First-principles data

At the r2SCAN+D3(BJ) level, the neutral point defect Sᵢ in 2H-tungsten disulfide (W-rich limit, 24-atom supercell) (remark: doubtful: the cells may differ in a second way, such as a distortion that only some of them made, so their differences needn't come from the stated change) shows a defect formation enthalpy ΔH_f of 4.43 eV.
According to PBEsol, the neutral point defect V_Al (site 5 of 5) in rhombohedral ordered In₀.₃₇₅Al₀.₆₂₅P₀.₁₂₅As₀.₈₇₅ [R3m, #160] (relative to the pure elements, supercell of 48 atoms) (remark: doubtful: it relaxed to a cell whose proportions differ from the given one's by over 8%) has a defect formation enthalpy ΔH_f of 4.02 eV.